With r2SCAN, we obtain for the 11 non-hydroxyl O atoms (those within 4 Å of the defect) at interstitial H (charge +1; as a hydroxyl; nearest metals Zn at 2.4 Å, Zn at 2.4 Å, Zn at 2.6 Å, Zn at 2.6 Å and In at 2.7 Å) in amorphous In-Zn mixed oxide with a molar In-to-Zn ratio of 1:5 (remark: not checked against measurements; a learned potential made the glass; without the cell's charged background, about 0.2 eV higher per unit of positive charge) a mean O 1s ΔBE (initial state, same atoms, defective minus defect-free) of 0.08 eV.
Calculations on the 18 non-hydroxyl O atoms (those within 4 Å of the defect) at an O vacancy holding two H (charge +2; as one H on metal and a hydroxyl; the missing O was bonded to 2 In and 1 Ga; nearest metals Ga at 1.9 Å, In at 2.2 Å, In at 2.2 Å, In at 3.4 Å and In at 3.7 Å) in amorphous In-Ga mixed oxide with a molar In-to-Ga ratio of 2:1 with r2SCAN (remark: not checked against measurements; a learned potential made the glass; without the cell's charged background, about 0.2 eV higher per unit of positive charge) yield a mean O 1s ΔBE (initial state, same atoms, defective minus defect-free) of 0.15 eV.
With r2SCAN, we obtain for the 10 O atoms (those within 4 Å of the defect) at an O vacancy (charge 0; the missing O was bonded to 3 In and 1 Ga; nearest metals Ga at 1.5 Å, In at 2.0 Å, In at 2.4 Å, In at 2.5 Å and Ga at 3.5 Å) in amorphous In-Ga mixed oxide with a molar In-to-Ga ratio of 1:1 (remark: not checked against measurements; a learned potential made the glass) a mean O 1s ΔBE (initial state, same atoms, defective minus defect-free) of 0.02 eV.
With r2SCAN, we obtain for the 12 O atoms (those within 4 Å of the defect) at an O vacancy (charge +2; the missing O was bonded to 4 Zn; nearest metals Zn at 2.5 Å, Zn at 2.6 Å, Zn at 2.6 Å, Zn at 2.9 Å and Zn at 3.0 Å) in amorphous 5:1:6 indium-gallium-zinc oxide (remark: not checked against measurements; a learned potential made the glass; without the cell's charged background, about 0.2 eV higher per unit of positive charge) a mean O 1s ΔBE (initial state, same atoms, defective minus defect-free) of 0.17 eV.
Calculations on the 19 O atoms (those within 4 Å of the defect) at an O vacancy with one H 4.1 Å away (charge -1; as H on metal; the missing O was bonded to 2 Ga and 1 Zn; the metals nearest to the vacant site are In at 2.0 Å, In at 2.1 Å, In at 2.4 Å, Ga at 2.8 Å and Ga at 3.5 Å) in glassy InGaZnO4 with r2SCAN (remark: not checked against measurements; a learned potential made the glass; it may ionize in a larger cell; metals trap two of the electrons, and in HSE06 such forms are almost never as stable as charge +1; without the cell's charged background, about 0.2 eV higher per unit of positive charge) yield a mean O 1s ΔBE (initial state, same atoms, defective minus defect-free) of -0.23 eV.
With r2SCAN, we obtain for the 12 non-hydroxyl O atoms (those within 4 Å of the defect) at interstitial H (charge +1; as a hydroxyl; nearest metals Ga at 2.3 Å, Zn at 2.3 Å, Ga at 2.6 Å, Ga at 2.7 Å and Ga at 2.8 Å) in amorphous Ga-Zn oxide (Ga:Zn = 5:1) (remark: not checked against measurements; a learned potential made the glass; includes a lasting rearrangement of the glass; without the cell's charged background, about 0.2 eV higher per unit of positive charge) a mean O 1s ΔBE (initial state, same atoms, defective minus defect-free) of 0.07 eV.
With r2SCAN, we obtain for the 13 O atoms (those within 4 Å of the defect) at an O vacancy (charge +2; the missing O was bonded to 2 In and 1 Ga; nearest metals Ga at 1.3 Å, In at 2.4 Å, In at 2.5 Å, Zn at 2.9 Å and In at 3.3 Å) in amorphous 10:1:1 indium-gallium-zinc oxide (remark: not checked against measurements; a learned potential made the glass; includes a lasting rearrangement of the glass; without the cell's charged background, about 0.2 eV higher per unit of positive charge) a mean O 1s ΔBE (initial state, same atoms, defective minus defect-free) of -0.07 eV.
Calculations on the 11 non-hydroxyl O atoms (those within 4 Å of the defect) at interstitial H (charge +1; as a hydroxyl; nearest metals Ga at 2.4 Å, Zn at 2.6 Å, Zn at 2.6 Å, Ga at 2.6 Å and Zn at 2.7 Å) in amorphous Ga-Zn mixed oxide with a molar Ga-to-Zn ratio of 1:1 with r2SCAN (remark: not checked against measurements; a learned potential made the glass; without the cell's charged background, about 0.2 eV higher per unit of positive charge) yield a mean O 1s ΔBE (initial state, same atoms, defective minus defect-free) of 0.16 eV.
Calculations on the 13 non-hydroxyl O atoms (those within 4 Å of the defect) at interstitial H (charge +1; as a hydroxyl; nearest metals Ga at 2.2 Å, Ga at 2.4 Å, Ga at 2.7 Å, Ga at 2.7 Å and Ga at 2.8 Å) in amorphous In-Ga mixed oxide with a molar In-to-Ga ratio of 1:2 with r2SCAN (remark: not checked against measurements; a learned potential made the glass; includes a lasting rearrangement of the glass; without the cell's charged background, about 0.2 eV higher per unit of positive charge) yield a mean O 1s ΔBE (initial state, same atoms, defective minus defect-free) of 0.08 eV.
With r2SCAN, we obtain for the 10 non-hydroxyl O atoms (those within 4 Å of the defect) at interstitial H (charge -1; as a hydroxyl; nearest metals Zn at 2.6 Å, Zn at 2.7 Å, Zn at 2.9 Å, Ga at 3.0 Å and In at 3.2 Å) in amorphous 1:3:6 indium-gallium-zinc oxide (remark: not checked against measurements; a learned potential made the glass; it may ionize in a larger cell; metals trap two of the electrons, and in HSE06 such forms are almost never as stable as charge +1; without the cell's charged background, about 0.2 eV higher per unit of positive charge) a mean O 1s ΔBE (initial state, same atoms, defective minus defect-free) of 0.06 eV.
Calculations on the 12 O atoms (those within 4 Å of the defect) at interstitial H (charge -1; as H on metal; nearest metals In at 1.7 Å, Ga at 1.8 Å, Ga at 2.5 Å, Zn at 3.1 Å and Ga at 3.4 Å) in amorphous 1:2:1 indium-gallium-zinc oxide with r2SCAN (remark: not checked against measurements; a learned potential made the glass; usually not the lowest form at this charge; includes a lasting rearrangement of the glass; without the cell's charged background, about 0.2 eV higher per unit of positive charge) yield a mean O 1s ΔBE (initial state, same atoms, defective minus defect-free) of -0.05 eV.
With r2SCAN, we obtain for the 19 non-hydroxyl O atoms (those within 4 Å of the defect) at an O vacancy holding two H (charge +2; as one H on metal and a hydroxyl; the missing O was bonded to 2 In and 2 Ga; nearest metals Ga at 1.7 Å, In at 2.3 Å, In at 2.4 Å, Ga at 2.6 Å and In at 3.5 Å) in amorphous 3:2:1 indium-gallium-zinc oxide (remark: not checked against measurements; a learned potential made the glass; without the cell's charged background, about 0.2 eV higher per unit of positive charge) a mean O 1s ΔBE (initial state, same atoms, defective minus defect-free) of 0.25 eV.
With r2SCAN, we obtain for the 13 O atoms (those within 4 Å of the defect) at an O vacancy (charge 0; the missing O was bonded to 1 In, 2 Ga and 1 Zn; nearest metals In at 1.6 Å, Ga at 1.7 Å, Ga at 2.3 Å, Zn at 2.8 Å and Ga at 3.4 Å) in amorphous In-Ga-Zn oxide (In:Ga:Zn = 2:3:1) (remark: not checked against measurements; a learned potential made the glass) a mean O 1s ΔBE (initial state, same atoms, defective minus defect-free) of -0.01 eV.